Computed values

| Crystal | Space group | System | Functional | Remark | Bulk elastic modulus [GPa] |
|---|---|---|---|---|---|
| UPt2Al3 | P6/mmm | - | DFT (PBEsol) | not the ground state | 151 |
| Hf2AlC | P63/mmc, hexagonal | on the lattice of Ta2AlC | DFT (PBEsol) | - | 242 |
| Pb2Sn2SeS3 | I4/mmm, tetragonal | - | PET-MAD-S 1.6 (machine-learned potential) | - | 54 |
| PtNi2CuRu4 | P4mm, tetragonal | - | DFT (r2SCAN) | - | 271 |
| Hf2FeIr | P4/mmm, tetragonal | - | DFT (PBEsol) | - | 202 |
| Ir3Ni4 | Imm2, orthorhombic | - | SevenNet-0 (machine-learned potential) | - | 264 |
| Rh8Li3ZnGe4 | I4/mmm, tetragonal | - | DFT (PBEsol) | - | 162 |
| Pb6SnO8 | Fm-3m, cubic | - | DFT (PBEsol) | - | 95 |
| MgZrIrRh | P-42m | - | DFT (r2SCAN) | - | 172 |
| AgAlGeO4 | C2, monoclinic | - | MACE-MPA-0 (machine-learned potential) | - | 61 |
| Mn7CuO8 | P4/mmm, tetragonal | on the lattice of Mg7CuO8 | DFT (r2SCAN) | - | 230 |
| TlNa2Bi | Pmmn | - | SG4 | - | 24 |
| MnNi2Li | Fm-3m, cubic | - | MACE-MPA-0 (machine-learned potential) | - | 107 |
| Yb4P2O | I4/mmm, tetragonal | - | DFT (PBEsol) | - | 77 |
| TiMo4Ge3 | I4/mmm | on the lattice of TiRu4Ge3 | hybrid DFT (HSE06) | - | 318 |
| FeAu5 | Cmmm | - | PET-OMat-S (machine-learned potential) | not the ground state | 133 |